First-principles data

r2SCAN on HSE06 geometries gives Mn_Si in diamond cubic silicon (Fd-3m) (charge state -1, S = 2, approximately Cs symmetry) (remark: may be spin-contaminated) a net unpaired spin on all manganese atoms combined of 4.07 electrons and a net unpaired spin on all silicon atoms combined of -0.07 electrons.